Simulation summary

Formula & Symmetry & System & Theory & Remark & Result \\
\hline
CuBSe$_{2}$ & C2/m & I$_{\mathrm{Se}}$ (3-fold site), 1 in 16 & GGA-PBEsol & - & substitutional energy 0.22 eV \\
AlZnAsSe & R3m & - & GGA-PBEsol & - & total (electronic + ionic) dielectric constant 11.0 \\
CuPd$_{14}$Ta & P4/mmm & Cu$_{\mathrm{Pd}}^{0}$ (site 5 of 5), 32-atom cell & r²SCAN & - & density of states within about 0.4 eV of the Fermi energy 0.889 states/eV per atom \\
WCu4Al3 & P4/mmm & - & PET-OMat-S (machine-learned potential) & doubtful: it relaxed to a cell whose proportions differ from the given one's by over 8% & enthalpy of formation -0.05 eV/atom \\